DFT-PBEsol run on AlB₃N₂As₂ in R3m, rhombohedral finished: density of states within about 0.2 eV of the Fermi energy = 0.041 states/eV per atom
DFT-HSE06 run on rhombohedral BiFeO3 in R3c, +3% biaxial strain in the (0001) plane finished: calculated bandgap energy = 3.15 eV